First-principles data

[r2SCAN meta-GGA] S2Se14TlV8 [P2/m] (remark: the magnetic order is undecided): largest site-resolved magnetic moment = 1.43 μ_B, magnetization = 0.18 T, abs(P(E_F)) = 45 %, E(lowest non-FM order) − E(FM) = 0.0 meV per magnetic atom
[HSE06 hybrid DFT] barium strontium vanadium nitride BaSrV4N8 [P-31m]: theoretical energy gap = 2.3 eV
[r2SCAN meta-GGA] alpha-zinc diphosphide: lightest principal electron mass = 0.90 m0, effective electron mass m_n* in the direction of largest mass = 0.98 m0, electron effective mass for density of states calculations = 1.61 m0, energy separation to the next conduction band at the CBM = 0.16 eV, smallest vertical gap to the next band up among states near the conduction band edge = 0.03 eV, abs(E_c↑ − E_c↓) = 0.00 eV
[r2SCAN meta-GGA] zirconium molybdenum nitride ZrMo7N8 [P3m1]: theoretical energy gap = 0.0 eV